Computed values

- O interstitial near SiO2 on both polar faces of GaN, 0.1 Å into the GaN from interface 1, the Ga face, (0001), of GaN against SiO2, bonded to 2 Si at charge 0, bonded to 2 Ga at charge -2, Fermi level at the VBM of GaN, against O2 molecules: r²SCAN (remark: one site in one model; the defect moves or rebonds away from this site; not checked against measurements) formation energy, charge state 0 0.05 eV
- gallium nitride (GaN), B–Mn defect pair (B_Ga–Mn_Ga), charge +1, spin 3/2, about C1 symmetry, nucleus: Ga with 4 N at 1.93 to 2.01 Å, 3.24 Å from the atom with the most spin: DD-PBE0 on HSE06 geometries (remark: the isotropic part lacks core polarization) isotropic hf interaction constant a of ⁶⁹Ga 21.4 MHz, axial hyperfine coupling constant b of ⁶⁹Ga (with A∥ = a + 2b) 1.65 MHz
- gaseous AlMe2(hmds), name: (bis(trimethylsilyl)amido)dimethylaluminium: B2GP-PLYP-D3(BJ)//ωB97X-D3(BJ) (remark: not checked against measurements; the ion is at best metastable) electron affinity E(optimized neutral) − E(optimized anion) -0.05 eV, anion vertical electron detachment energy (VEDE) 1.06 eV
- amorphous Ga-Zn-O with Ga:Zn = 1:5, Zn atom (bonded to 4 O; 3.98 Å from the defect) at an O vacancy (charge 0; the missing O was bonded to 5 Zn; nearest metals Zn at 1.9 Å, Zn at 2.0 Å, Zn at 2.1 Å, Zn at 2.4 Å and Zn at 2.6 Å): r²SCAN (remark: such values missed their lab check; a learned potential made the glass; the sign means little, as η is near 1) ⁶⁷Zn NQCC (C_Q) 24.1 MHz, EFG asymmetry parameter η 0.96
- InGaZnO4 (R3m) with Nb on 6.25% of the In sites (7.7×10²⁰ cm⁻³), crystal with Ga and Zn in separate layers, periodic array of neutral dopants, at the undoped r2SCAN lattice, site symmetry 3m, no spin-orbit coupling: LAK on r²SCAN geometries (remark: not checked against measurements; another form is close in energy, and other methods may prefer it; one dopant per cell can't show mixed charge states) number of free electrons per dopant atom 1
- CH3CHOH on CO-precovered Ru(0001) (9.8 CO/nm²), supercell area of 1.02 nm²: rev-vdW-DF2 (remark: this method missed its lab check on clean surfaces; includes a transfer of charge that depends on the cell, and is probably overstated; it binds differently on the clean surface) adsorption energy relative to that on the clean surface (positive = destabilized) 0.10 eV
- TiN(100) (clean surface), Co atom (in C11H10Co2O5; bonded to 5 C and Co, and to Ti of the surface) of the adsorbed product of the step CCTBA → CO* + C11H10Co2O5* (CCTBA dissociates at its Co-C bond), surface coverage 0.86 nm⁻²: r²SCAN ΔSCF on r²SCAN+rVV10 geometries (remark: not checked against measurements; the product may have lower forms; less sure for a transition metal in a compound) core-level Co 2p3/2 binding-energy shift (relative to Co bonded to 5 C and Co in gaseous CCTBA, after adding the adsorbate-free surface's work function) -4.06 eV, initial-state part of the Co 2p3/2 shift (relative to Co bonded to 5 C and Co in gaseous CCTBA, after adding the adsorbate-free surface's work function) -2.28 eV, final-state (screening) part of the Co 2p3/2 shift (relative to Co bonded to 5 C and Co in gaseous CCTBA, after adding the adsorbate-free surface's work function) -1.78 eV
- otherwise H-covered Si(001)-2×1, reaction PHC(CH3)3* → PH2* + CH2C(CH3)2(g) (β-hydride elimination; the group's β H atom goes to the P atom that bore the alkyl) at the two atoms of one dimer (Si-PHC(CH3)3 and Si-H), 2.36 nm² cell: transition-state theory on r²SCAN+rVV10 (remark: not checked against measurements; a lower path may exist; a structure isn't fully relaxed) log₁₀ of the first-order rate constant for barrier crossing at 400 °C, in s⁻¹ -2.9, log₁₀ of the first-order rate constant for barrier crossing at 600 °C, in s⁻¹ 1.1, log₁₀ of the first-order rate constant for barrier crossing at 800 °C, in s⁻¹ 3.7, log₁₀ of the first-order rate constant for barrier crossing at 1000 °C, in s⁻¹ 5.4
- α-Al2O3 (R-3c), Y on Al's site next to a vacancy of O, charge +2: r²SCAN Bader charge on a single O atom at 3.6 Å from the defect centre, the higher of 2 distinct values there -1.60 e, mean Bader charge on 2 O atoms at 3.7 Å from the defect centre -1.69 e, net atomic charge from Bader analysis for one O atom 3.8 Å from the center of the defect -1.69 e, net atomic charge from Bader analysis for one O atom 3.9 Å from the center of the defect -1.67 e, net atomic charge from Bader analysis for one Al atom 4.3 Å from the center of the defect 2.50 e, net atomic charge from Bader analysis for one O atom 5.1 Å from the center of the defect -1.67 e
- the reaction H2O2* → 2 OH* on Ir(111) precovered with 1.9 (Cp) per nm², 1.61 nm² cell: RPBE//rev-vdW-DF2 (remark: the layer has a lower arrangement that the search missed; any barrier to entering the layer is left out; the top lies below the separated reactants or products) apparent activation energy relative to the gas-phase reactant 0.03 eV
- amorphous In-Zn oxide (In:Zn = 1:2), In atom (bonded to 6 O; 3.75 Å from the defect) at interstitial H (charge -1; as H on metal; nearest metals Zn at 1.6 Å, In at 1.8 Å, Zn at 2.4 Å, Zn at 2.9 Å and Zn at 3.1 Å): LAK on r²SCAN geometries (remark: such values missed their lab check, which had only other elements; a learned potential made the glass; usually not the lowest form at this charge; the sign means little, as η is near 1) ¹¹⁵In quadrupolar coupling constant C_Q 122 MHz
- reaction Cu(hfac)(cod)* → Cu(cyclo[CH2CH2CHCHCH2CHCHCH])(hfac)* + H* on Al-terminated θ-CuAl2(001) precovered with 15.9 Al per nm², 1.83 nm² cell, cod: 1,5-cyclooctadiene, hfac: hexafluoroacetylacetonate: harmonic transition-state theory on rev-vdW-DF2 (remark: this method missed its lab check on clean surfaces' barriers; may be too fast, as any rise to the separated fragments isn't counted) log10 γ at 300 °C, γ = reaction probability per gas-surface collision 0.0